LAK on r2SCAN geometries predicts that the 60 Zn atoms in amorphous Ga-Zn oxide (Ga:Zn = 1:5) (defect-free, quenched sample 4) (remark: such values missed their lab check; a learned potential made the glass) has a mean size of the quadrupole coupling C_Q of ⁶⁷Zn (over all) of 23.2 MHz, a mean size of the quadrupole coupling C_Q of ⁶⁷Zn (over the 4 bonded to 3 O) of 54.1 MHz, a mean size of the quadrupole coupling C_Q of ⁶⁷Zn (over the 53 bonded to 4 O) of 20.8 MHz and a mean size of the quadrupole coupling C_Q of ⁶⁷Zn (over the 3 bonded to 5 O) of 24.2 MHz.
r2SCAN with semicore states predicts that the 36 Zn atoms in amorphous 1:1:2 indium-gallium-zinc oxide (non-defective cell, melt-quench realization 8) (remark: such values missed their lab check; a learned potential made the glass) has a mean size of the quadrupole coupling C_Q of ⁶⁷Zn (over all) of 22.8 MHz, a mean size of the quadrupole coupling C_Q of ⁶⁷Zn (over the 29 bonded to 4 O) of 22.5 MHz and a mean size of the quadrupole coupling C_Q of ⁶⁷Zn (over the 7 bonded to 5 O) of 23.6 MHz.